Computed values

Within r²SCAN+U, Ag3Fe(AsO4)2 [C2/m] is found to have a stiffness matrix element C11 of 158 GPa, a stiffness matrix element C12 of 70.0 GPa, a stiffness matrix element C13 of 98.7 GPa, a stiffness matrix element C22 of 170 GPa, a stiffness matrix element C23 of 63.2 GPa and a stiffness matrix element C33 of 140 GPa.
Within r2SCAN, CoMnN2 [No. 122] is found to have an absolute value of the nuclear quadrupole coupling constant of manganese of 11.1 MHz, a highest-frequency Mn NQR line of 3.33 MHz, an EFG tensor eigenvalue V_zz for N of -1.10 ×10²¹ V/m², a (V_xx − V_yy)/V_zz at the N site of 0.86, an absolute value of the nuclear quadrupole coupling constant of nitrogen of 0.542 MHz and a highest-frequency N NQR line of 0.523 MHz.